Crystal, System, Theory, Remark, Result
bare Cu(111) slab, "reaction [C2H4]H* + RuO4 → [C2H4]ORuO2(OH)* at a full inhibitor layer of iodoethane (bound by EtI → C2H5* + I*; 2.7 per nm²), 1.48 nm² supercell, gas pressure 10 Pa", transition-state theory on rev-vdW-DF2//r2SCAN+rVV10, not checked against measurements; an upper limit; with estimated vibrations, "log10 of the net rate per site in s⁻¹ at 150 °C, ignoring competing reactions 4.3; log10 of the net rate per site in s⁻¹ at 250 °C, ignoring competing reactions 4.3; log10 of the net rate per site in s⁻¹ at 350 °C, ignoring competing reactions 4.2"
the reaction SiFN(CH3)2* → SiN(CH3)2* + F* on Si-terminated C49-TiSi2(021) (axes a < c < b), -, harmonic transition-state theory on optB88-vdW//rev-vdW-DF2, the same calculation in rev-vdW-DF2 missed its lab check on barriers, "log10 of the forward rate coefficient in s⁻¹ at 200 °C 5.5; log10 of the forward rate coefficient in s⁻¹ at 300 °C 7.1; log10 of the forward rate coefficient in s⁻¹ at 400 °C 8.1; log10(k_rev/s⁻¹) at 300 °C, per site at unit coverages 5.0"
Σ5 (110)/(7-10)[001] asymmetric tilt grain boundary in bcc Nb, -, r2SCAN + Landauer transport, this method missed its lab check; may depend on the cell's size, "resistance–area product (RA) 0.637 fΩ m²; average electron reflection coefficient, incident from the (110) grain 54.1 %; average electron reflection coefficient, incident from the (7-10) grain 55.4 %; Landauer G/A 0.8603 ×10¹⁵ S/m²"
"m-ZrO2 (-111) slab in vacuum (P21/c, 5 cation layers)", H2O uptake: 1 per 44 Å² per face, r2SCAN+rVV10, not checked against measurements; sensitive to the arrangement of H, "magnitude of the vacuum potential step across the slab 0.00 eV; ΔIP vs. bare film (bulk VBM reference, mean of both surfaces) -0.67 eV"
amorphous In-Ga-Zn oxide (In:Ga:Zn = 3:1:1), "O atom (bonded to 1 In, 1 Ga and 1 Zn; 2.38 Å from the defect) at an O vacancy holding two H (charge 0; as two H on metals; the missing O was bonded to 1 In and 3 Zn; nearest metals Zn at 1.9 Å, Zn at 2.1 Å, In at 2.1 Å, Zn at 2.8 Å and Zn at 3.3 Å)", HSE06 on r2SCAN geometries, such values missed their lab check; a learned potential made the glass, ¹⁷O QCC (C_Q) 4.36 MHz
O-decorated (11-22)[1-100] symmetric tilt grain boundary in hcp Ru, "at interstitial sites, 4.23 atoms nm⁻² of solute", r2SCAN + Landauer transport, this method missed its lab check on pure metals' clean boundaries; may not be converged, change in specific resistance relative to the clean grain boundary 0.231 fΩ m²; resistance–area product (RA) 0.623 fΩ m²; mean reflection coefficient for electrons 51.1 %; Landauer G/A 0.8204 ×10¹⁵ S/m²
amorphous oxide of In and Zn in the atomic ratio 1:1, "O atom (neighbours In at 1.97 Å (which has 5 O), In at 2.08 Å (6 O), In at 2.12 Å (6 O); 3.8 Å from the defect) at an O vacancy (charge +2; the missing O was bonded to 3 In and 1 Zn; nearest metals In at 2.1 Å, Zn at 2.5 Å, In at 2.6 Å, In at 2.6 Å and In at 3.5 Å)", LAK ΔSCF on r2SCAN geometries, "not checked against measurements; a learned potential made the glass; includes a lasting rearrangement of the glass; without the cell's charged background, about 0.2 eV higher per unit of positive charge", ΔBE(O 1s) relative to the O mean in the defect-free film -0.29 eV
single Zr atom on unsupported 1H-phase TaS2 monolayer with one Ta atom removed, -, r2SCAN+rVV10 on rev-vdW-DF2 geometries, "not checked against measurements; a trap on the path costs more to leave; leaving the opening costs more; noisy, as this method makes the sheet falsely magnetic", barrier to cross the sheet from its landing position 0.00 eV
α-cristobalite SiO2 (101) with silanol number αOH = 4.9 nm⁻² (single silanols), "C atom (in C4H9AlO; bonded to 3 H and C; one of 2 alike) of the adsorbed product of the step O-AlMe(OiPr)* + H → O-AlMe(OCMe2)* + H2 (earlier: AlMe2(OiPr) monomer binds at O-H and loses Me as CH4), surface concentration Γ = 0.61 nm⁻²", r2SCAN+rVV10, the product may have lower forms, smallest bond length d(C–H) 1.09 Å; C-H bond length (max) 1.10 Å; interatomic distance between bonded C atoms 1.49 Å; z coordinate relative to the highest non-hydrogen atom of the slab without adsorbate 1.4 Å
bare W(110) slab, "HfI4 adsorbed on a full inhibitor layer of pyridine (bound by pyridine → C5H4N* + ½ H2; 4.7 per nm²), less one molecule per cell,, 1.48 nm² supercell, gas pressure 10 Pa", transition-state theory on r2SCAN+rVV10, not checked against measurements; it binds more strongly between the inhibitors; with estimated vibrations, "common logarithm of the fraction of sites occupied by the intact molecule at equilibrium at 250 °C, disregarding reactions -3.3"
two-atom system of uncharged Sn and Sb in free space, "lowest electronic state found, classical scattering, repulsive part of the potential, vs. center-of-mass energy", scalar-relativistic r2SCAN, not checked against measurements, transport cross section at 100 eV 5.54 Å²; transport cross section at 300 eV 3.63 Å²; transport cross section at 1000 eV 2.08 Å²; transport cross section at 3000 eV 1.12 Å²
otherwise H-covered Si(001) with a (2×1) reconstruction, "reaction BH3(g) → BH2* + H* (dissociative adsorption) at the two atoms of one dimer (bare Ge and bare Ge), slab model with a 2.36 nm² lateral cell", ωB97M-V//r2SCAN+rVV10, r2SCAN+rVV10 missed its lab check on barriers, Ea from the adsorbed state 0.00 eV; energy of the transition state above the separated reactants -1.55 eV; activation energy of the reverse reaction 0.18 eV
2H-aluminium nitride, "C_N-Ti_Al complex, most stable configuration of each charge state", DFT-HSE06, not checked against measurements, "defect level E(+1/0) − Ev, hydrostatic strain with ΔV/V₀ = -1.5% 0.668 eV; defect level E(+1/0) − Ev, hydrostatic strain with ΔV/V₀ = +1.5% 0.668 eV; defect level E(+1/0) − Ev, (001) biaxial strain of -2% 0.779 eV; defect level E(+1/0) − Ev, (001) biaxial strain of +2% 0.553 eV; ε(+1/0) − E_VBM for the lowest-energy orientation under [100] uniaxial stress at -1% strain 0.692 eV; ε(+1/0) − E_VBM for the lowest-energy orientation under [100] uniaxial stress at +1% strain 0.645 eV"
gaseous MoO2H2⁻, "doublet, anion of: dihydridodioxomolybdenum", ωB97X-D3(BJ), -, Hirshfeld charge q(Mo) 0.43 e; Hirshfeld charge q(O) per atom -0.51 e; Hirshfeld charge q(H) per atom -0.20 e; Hirshfeld spin on Mo 0.89; Hirshfeld spin on each O 0.03; Hirshfeld spin on each H 0.03
one In atom on defect-free freestanding single-layer 1T-PtSe2, -, r2SCAN+rVV10, not checked against measurements, "Eb for penetration through the sheet, from the most stable site 2.01 eV"
amorphous phase of In-Ga-Zn-O with 3:1:2 cation stoichiometry, "O atom (neighbours Ga at 1.87 Å (which has 4 O), In at 2.15 Å (5 O), In at 2.17 Å (5 O); 2.83 Å from the defect) at an O vacancy holding one H (charge +1; as H on metal; the missing O was bonded to 1 In, 1 Ga and 2 Zn; nearest metals Zn at 2.0 Å, Zn at 2.0 Å, In at 2.5 Å, Ga at 2.9 Å and Ga at 3.2 Å)", DFT-r2SCAN, "not checked against measurements; a learned potential made the glass; without the cell's charged background, about 0.2 eV higher per unit of positive charge; with the core hole its sign may differ", O 1s BE shift (initial state only) vs. mean O BE of the defect-free film 0.27 eV; initial-state O 1s core-level binding energy shift relative to the same atom in the defect-free structure 0.43 eV